Simulation summary

DFT-r2SCAN run on NaLiAl₂Te₄ (Pc, No. 7) finished: magnetic moment = 0.0 μ_B/atom
r2SCAN+rVV10 run on LiZnSnSbO6 (Pnn2) finished: energy of the next band above the CBM at the same k-point, relative to the CBM = 2.93 eV, closest approach in energy of the top valence band to the next lower band around the VBM = 0.00 eV, smallest principal effective mass of holes = 4.00 m_e, mh* along the heaviest direction = 14.89 m_e, abs(Ev↑ − Ev↓) = 0.00 eV, energy separation to the next band at the valence band maximum = 0.06 eV
r2SCAN+U run on Ni₁₆CoSi₇O₃₂ (P-43m, No. 215) finished: formation energy per atom = -1.9 eV atom⁻¹
DFT-r2SCAN run on ScGe (Cmcm, No. 63) finished: bulk modulus B = 97 GPa
DFT-r2SCAN run on Ba7Pt5 (C2/m) finished: calculated band gap = 0.0 eV
DFT-r2SCAN run on L21 ScCo₂Ge finished: density = 7.43 g/cm^3, cohesive energy (E_coh) = 4.75 eV atom⁻¹, total DOS at the Fermi energy = 0.23 per eV per atom
DFT-r2SCAN run on WN2 (P63/mmc), (0001) surface finished: work function φ = 6.7 eV
GW (G₀W₀@r2SCAN) run on Ba₂CaB₂N₄ (R-3m, No. 166), start: r²SCAN finished: calculated band gap = 3.9 eV
r2SCAN+rVV10 run on Hg₂Be₂AuAlTe₆ (C2, No. 5) finished: magnetic moment = 0.0 μ_B/atom
r2SCAN+rVV10 run on RaTiO₃ (R3m, No. 160) finished: density = 7.83 g/cm^3, cohesive energy (E_coh) = 6.40 eV atom⁻¹
DFT-r2SCAN run on GeTeO5 (P21/c) finished: shear elastic modulus = 93 GPa, Young's modulus E = 229 GPa
DFT-r2SCAN run on Pt3Sn5Ge (I-4m2) finished: bulk modulus B = 110 GPa